{"formula": "ring-to-chain isomerization of adsorbed C6 on Ir(211)", "case": "chain-C6: a chain of bare carbon atoms, ring-C6: a ring of bare carbon atoms", "xc": "harmonic transition-state theory on r2SCAN+rVV10//rev-vdW-DF2", "remark": "the same calculation in rev-vdW-DF2 missed its lab check on barriers", "log10 of the forward rate constant in s⁻¹ (200 °C)": 4.6, "log10 of the forward rate constant in s⁻¹ (300 °C)": 6.1, "log10 of the forward rate constant in s⁻¹ (400 °C)": 7.2, "log10 of the backward rate constant in s⁻¹ (300 °C)": -7.9}
{"formula": "cyclo[CCH2CH2CH(O)CHCH2CH2CH]* + O* → cyclo[CCH(O)CH2CH2CCHCH2CH2]* + OH* on Rh(111)", "xc": "harmonic transition-state theory on r2SCAN+rVV10//rev-vdW-DF2", "remark": "the same calculation in rev-vdW-DF2 missed its lab check on barriers; the slab's lower magnetic state isn't used", "log10 of the forward rate constant in s⁻¹ (200 °C, per site at unit coverages)": 1.5, "log10 of the forward rate constant in s⁻¹ (300 °C, per site at unit coverages)": 3.6, "log10 of the forward rate constant in s⁻¹ (400 °C, per site at unit coverages)": 5.1, "log10 of the backward rate constant in s⁻¹ (300 °C, per site at unit coverages)": 1.7}
{"formula": "the reaction CH3CH2CH* → CH3CH2C* + H* on Co/Si-terminated CoSi(100)", "xc": "harmonic transition-state theory on r2SCAN+rVV10//rev-vdW-DF2", "remark": "the same calculation in rev-vdW-DF2 missed its lab check on barriers; the slab's lower magnetic state isn't used", "log10 of the forward rate constant in s⁻¹ (200 °C)": 6.6, "log10 of the forward rate constant in s⁻¹ (300 °C)": 7.8, "log10 of the forward rate constant in s⁻¹ (400 °C)": 8.6, "log10 of the backward rate constant in s⁻¹ (300 °C, per site at unit coverages)": 8.7}
{"formula": "CHOH* → HCO* + H* on Ni/Si-terminated NiSi(111)", "xc": "harmonic transition-state theory on rev-vdW-DF2", "remark": "this method missed its lab check on barriers", "log10 of the forward rate constant in s⁻¹ (200 °C)": 9.6, "log10 of the forward rate constant in s⁻¹ (300 °C)": 10.2, "log10 of the forward rate constant in s⁻¹ (400 °C)": 10.6, "log10 of the backward rate constant in s⁻¹ (300 °C, per site at unit coverages)": -1.0}
{"formula": "reaction Ti(CH3CH(CH3)O)4* → Ti(CH3CH(CH3)O)3(CH3C(CH3)O)* + H* on Al-terminated Al3Ti(110) precovered with 5.9 CH3 per nm²", "case": "1.87 nm² cell", "xc": "harmonic transition-state theory on rev-vdW-DF2", "remark": "this method missed its lab check on clean surfaces' barriers; an adsorbed state may be short-lived; the barrier may be too low, as DFT didn't follow the whole path; may be too fast, as any rise to the separated fragments isn't counted", "log10 of the forward rate constant in s⁻¹ (200 °C)": -9.1, "log10 of the forward rate constant in s⁻¹ (300 °C)": -6.2, "log10 of the forward rate constant in s⁻¹ (400 °C)": -4.2}
{"formula": "CH2CH* → CH2C* + H* on Al/Rh-terminated RhAl(110)", "xc": "harmonic transition-state theory on r2SCAN+rVV10//rev-vdW-DF2", "remark": "the same calculation in rev-vdW-DF2 missed its lab check on barriers", "log10 of the forward rate constant in s⁻¹ (200 °C)": 8.6, "log10 of the forward rate constant in s⁻¹ (300 °C)": 9.4, "log10 of the forward rate constant in s⁻¹ (400 °C)": 10.0, "log10 of the backward rate constant in s⁻¹ (300 °C, per site at unit coverages)": 9.5}
{"formula": "SiIOH* → SiOH* + I* on the Si-terminated (10-11) surface of hexagonal MoSi2", "xc": "harmonic transition-state theory on rev-vdW-DF2", "remark": "this method missed its lab check on barriers; the saddle has no imaginary mode on a rigid slab; the barrier may be too low, as DFT didn't follow the whole path", "log10 of the forward rate constant in s⁻¹ (200 °C)": 9.4, "log10 of the forward rate constant in s⁻¹ (300 °C)": 10.2, "log10 of the forward rate constant in s⁻¹ (400 °C)": 10.7}
{"formula": "the reaction CH2C(CH2)CH2O* → CH2C(CH2)CHO* + H* on Ru(0001)", "xc": "harmonic transition-state theory on optB88-vdW//rev-vdW-DF2", "remark": "the same calculation in rev-vdW-DF2 missed its lab check on barriers", "log10 of the forward rate constant in s⁻¹ (200 °C)": 9.9, "log10 of the forward rate constant in s⁻¹ (300 °C)": 10.5, "log10 of the forward rate constant in s⁻¹ (400 °C)": 10.9, "log10 of the backward rate constant in s⁻¹ (300 °C, per site at unit coverages)": 6.0}
{"formula": "the reaction W(CH3)4* → W(CH3)3* + CH3* on Si-terminated tetragonal WSi2(112)", "xc": "harmonic transition-state theory on rev-vdW-DF2", "remark": "this method missed its lab check on barriers; no saddle, as the path falls straight to the products", "log10 of the forward rate constant in s⁻¹ (200 °C)": 11.7, "log10 of the forward rate constant in s⁻¹ (300 °C)": 11.8, "log10 of the forward rate constant in s⁻¹ (400 °C)": 12.0, "log10 of the backward rate constant in s⁻¹ (300 °C, per site at unit coverages)": 0.8}
{"formula": "splitting of BH2OH* into co-products BH2* and OH* on the (110) face of tungsten", "xc": "harmonic transition-state theory on rev-vdW-DF2", "remark": "this method missed its lab check on barriers", "log10 of the forward rate constant in s⁻¹ (200 °C)": 6.5, "log10 of the forward rate constant in s⁻¹ (300 °C)": 7.7, "log10 of the forward rate constant in s⁻¹ (400 °C)": 8.6, "log10 of the backward rate constant in s⁻¹ (300 °C, per site at unit coverages)": 4.8, "log10 of the reaction probability per collision from the gas (300 °C)": 0.0}
{"formula": "SiH4* → SiH3* + H* on Mo(110) already carrying 10.7 × 10¹⁴ Si adatoms/cm²", "case": "1.12 nm² cell", "xc": "harmonic transition-state theory on RPBE//rev-vdW-DF2", "remark": "the reactant is unbound in this method, so this means little", "log10 of the forward rate constant in s⁻¹ (200 °C)": 8.9, "log10 of the forward rate constant in s⁻¹ (300 °C)": 9.3, "log10 of the forward rate constant in s⁻¹ (400 °C)": 9.6}
{"formula": "Ir(CH3)(CO)3* → Ir(CO)3* + CH3* on Al/Ir-terminated IrAl(110)", "xc": "harmonic transition-state theory on RPBE//rev-vdW-DF2", "log10 of the forward rate constant in s⁻¹ (200 °C)": 0.6, "log10 of the forward rate constant in s⁻¹ (300 °C)": 2.7, "log10 of the forward rate constant in s⁻¹ (400 °C)": 4.3, "log10 of the backward rate constant in s⁻¹ (300 °C, per site at unit coverages)": 0.0}
{"formula": "reaction Ni(tmeda)Cl* → NiCl* + tmeda* on Si-terminated NiSi2(111)", "case": "tmeda: tetramethylethylenediamine", "xc": "harmonic transition-state theory on rev-vdW-DF2", "remark": "this method missed its lab check on barriers; the barrier may be far too high, as the path may not begin at the reactant's lowest pose", "log10 of the forward rate constant in s⁻¹ (200 °C)": 5.4, "log10 of the forward rate constant in s⁻¹ (300 °C)": 6.7, "log10 of the forward rate constant in s⁻¹ (400 °C)": 7.6, "log10 of the backward rate constant in s⁻¹ (300 °C, per site at unit coverages)": 5.3}
{"formula": "O-transfer step from adsorbed CC(O)O to the Cu(111) surface, CC(O)O* → CCO* + O*", "xc": "harmonic transition-state theory on RPBE//rev-vdW-DF2", "log10 of the forward rate constant in s⁻¹ (200 °C)": 7.6, "log10 of the forward rate constant in s⁻¹ (300 °C)": 8.5, "log10 of the forward rate constant in s⁻¹ (400 °C)": 9.2, "log10 of the backward rate constant in s⁻¹ (300 °C, per site at unit coverages)": 1.5}
{"formula": "the reaction CH3C(CH2)N* → CH3C(CH)N* + H* on Co(0001)", "xc": "harmonic transition-state theory on rev-vdW-DF2", "remark": "this method missed its lab check on barriers", "log10 of the forward rate constant in s⁻¹ (200 °C)": 9.4, "log10 of the forward rate constant in s⁻¹ (300 °C)": 10.1, "log10 of the forward rate constant in s⁻¹ (400 °C)": 10.6, "log10 of the backward rate constant in s⁻¹ (300 °C, per site at unit coverages)": 9.0}
{"formula": "cleavage of fluorine from surface-bound SiF3, with SiF2 and F both staying adsorbed, on CoSi2(111) terminated by silicon", "xc": "harmonic transition-state theory on RPBE//rev-vdW-DF2", "log10 of the forward rate constant in s⁻¹ (200 °C)": 5.2, "log10 of the forward rate constant in s⁻¹ (300 °C)": 6.5, "log10 of the forward rate constant in s⁻¹ (400 °C)": 7.4, "log10 of the backward rate constant in s⁻¹ (300 °C, per site at unit coverages)": 10.8}